According to r2SCAN+rVV10, Ru(0001) on SiO2(110) (rutile structure) (remark: this method failed a lab check: a work of adhesion's change between two substrates) has a work of separation (WoS) of 1.33 J/m^2, a W<sub>ad</sub> (capped at 2γ_metal) of 1.33 J/m^2 and a contact angle of 126 deg. At the HSE06 level, Ge→Si substitution at the NiGe(001)/Ge(001) junction interface (1.03×10¹⁴ atoms/cm²) (remark: the Fermi level reaches a band edge; a coarse k-mesh; an idealized interface; the same calculation in r2SCAN failed its lab check) shows a Δφ<sub>Bn</sub>, doped minus clean interface of -0.01 eV. According to r2SCAN, Ca<sub>5</sub>Sb<sub>3</sub> deposited on α-Ga<sub>2</sub>O<sub>3</sub>(0001) has a specific interfacial energy of -0.70 J/m^2. According to r2SCAN+rVV10 with HSE06 band edges, a NbC(100) contact to ML MoTe<sub>2</sub> (remark: this method failed a lab check: a barrier's change between two contacts, against spectra) has a Schottky barrier to the conduction band of 0.249 eV and a Schottky barrier to the valence band of 1.127 eV. At the r2SCAN+rVV10 level, a film of TaN(11-20) (P-6m2) on MgAl<sub>2</sub>C<sub>2</sub>(0001) shows a shortest nearest-neighbour distance across the interface of 1.98 angstrom and an interfacial dipole shift of 1.39 eV. At the r2SCAN+rVV10 level, polar orthorhombic hafnia-structured ZrO<sub>2</sub>(100) with an Al(111) overlayer shows an interface spacing of 1.76 angstrom. At the r2SCAN with HSE06 band edges level, CoSi deposited on BeTe(001) (remark: this method failed a lab check: a barrier's change between two contacts on one III–V crystal; this method failed a lab check: a barrier's change between two nitrides or other such compounds on Si or Ge) shows a Schottky barrier to the conduction band of 2.09 eV and a Schottky barrier to the valence band of 0.32 eV. At the r2SCAN+rVV10 level, a film of TmN(100) on Ag<sub>2</sub>BaGeS<sub>4</sub>(001) shows a work of interfacial separation of 0.77 J/m^2, a shortest nearest-neighbour distance across the interface of 2.26 angstrom and an interfacial dipole shift of -0.73 eV. According to r2SCAN+rVV10, Ag(001) on NbB(111) (CrB structure) has a work of separation (WoS) of 2.60 J/m^2, a W<sub>ad</sub> (capped at 2γ_metal) of 2.59 J/m^2, a contact angle of 0 deg and an interface spacing of 2.02 angstrom. At the r2SCAN+rVV10 level, PtCoO<sub>2</sub>(01−12) with an Al<sub>3</sub>Sc(111) overlayer (remark: this method failed its lab check) shows a work of separation (WoS) of 3.07 J/m^2, a W<sub>ad</sub> (capped at 2γ_metal) of 3.00 J/m^2 and a contact angle of 0 deg. According to r2SCAN, ZrAl3 on Ga2AsP(110) has a specific interfacial energy of 1.03 J/m^2. At the r2SCAN+rVV10 with HSE06 band edges level, AcH<sub>2</sub>(110)/Zn<sub>2</sub>SnO<sub>4</sub>(010) [spinel (110)] (remark: this method failed a lab check: a barrier's change between two metals on one substrate) shows a Schottky barrier to the conduction band of 0.63 eV and a Schottky barrier to the valence band of 2.19 eV.